corundum (aluminum oxide), Au at the Al position (Au<sub>Al</sub>), charge +1, spin 1/2, about C1 symmetry, nucleus: O with 3 Al at 1.84 to 2.00 Å and 1 Au at 2.16 Å, 2.16 Å from the atom with the most spin
functional: DD-PBE0 on HSE06 geometries
a<sub>iso</sub>(¹⁷O): -79.7 MHz
¹⁷O anisotropic hfi parameter (A∥ − a)/2: -40.5 MHz
Voronoi spin population of the atom: 0.226 electrons

monoclinic hafnia (space group P2<sub>1</sub>/c), Sc at the Hf position adjacent to Nb at the Hf position (Sc<sub>Hf</sub>–Nb<sub>Hf</sub>), charge +1, spin 1/2, about C1 symmetry, nucleus: O with 2 Hf at 2.04 Å and 1 Sc at 2.13 Å, 2.71 Å from the atom with the most spin
functional: hybrid DFT (HSE06)
a<sub>iso</sub>(¹⁷O): -7.05 MHz
¹⁷O anisotropic hfi parameter (A∥ − a)/2: -8.17 MHz
¹⁷O NQCC: 0.99 MHz
η<sub>Q</sub>: 0.50
Voronoi spin population of the atom: 0.046 electrons
PAW-sphere s spin population of the atom: 0.001 electrons